DFT results

Nb₂Se₃ [P2₁/m] by LAK -> density of states N(E) averaged over approximately E_F ± 0.2 eV 0.421 states/eV per atom
C8H10N14O4 [P-1], +2% biaxial strain in the (001) plane by rVV10 (remark: doubtful) -> effective mass of electrons 4.48 mₑ
Cu₃Mg [Pm-3m] by SevenNet-0 (machine-learned potential) -> minimum optical phonon frequency ω_min at the Γ point (imaginary modes negative) 151.5 1/cm
CdZn7O8 [P3m1] by r²SCAN+rVV10 -> calculated minimum direct band gap 0.918 eV
CdSiP₂ chalcopyrite, +1.5% biaxial (001) strain at constant perpendicular cell length by DFT-PBEsol -> hole effective mass m_h* harmonically averaged over directions 0.251 mₑ, strain energy E_s 4.914 meV atom⁻¹, avg. in-plane stress (+ = tension) 2.591 GPa; vs measured: unstrained CdSiP2 (chalcopyrite, I-42d): hole mass 0.7 m_e
TiZrCN [P4mm] by HSE12s -> calculated band-gap energy 0.0 eV
PtI2Br [C2/c], +1% biaxial strain in the (001) plane by DFT-PBEsol -> strain energy E_s 0.423 meV atom⁻¹, avg. in-plane stress (+ = tension) 0.264 GPa
CSe2 [R-3m] by GLLB-SC -> hole effective mass m_h* harmonically averaged over directions 1.110 mₑ